Computed values

Sn$_2$Si$_5$C (I$\bar{4}$, #82) (+2.4% biaxial strain in the (001) plane) was studied in MACE-MPA-0 (machine-learned potential), where its volume equals 20.8 Å³/atom.

Within vdW-DF-C09, Ti6In2N (P-3m1) is found to have a density of states within about 0.2 eV of the Fermi level of 1.218 states/eV per atom.

Within PBEsol, AgBaBr$_6$ (R$\bar{3}$m, #166) is found to have a formation energy of -1.01 eV/atom.

Within LAK, PbSr$_4$Te$_5$ (I4/mmm, #139) is found to have a calculated smallest direct gap of 1.837 eV.

In experiments on unstrained SiO2 (phase not stated), the band gap is 9.0 eV (indirect). keatite (silicon dioxide) (+0.75% uniaxial strain along [001]) was studied in HSE06, where its calculated band gap equals 7.49 eV.

Within r2SCAN, CuIr (Pm$\bar{3}$m, #221) is found to have a formation energy of 0.28 eV/atom.

C$_{10}$H$_6$Ga$_2$F$_4$N$_4$ (C2/m, #12) (+3% uniaxial strain along [001]) was studied in rVV10, where its electron effective mass equals 2.40 m_e.

Within r2SCAN, Ag$_2$Au$_6$CaSr$_3$ (F222, #22) is found to have a volume of 24.9 Å³/atom.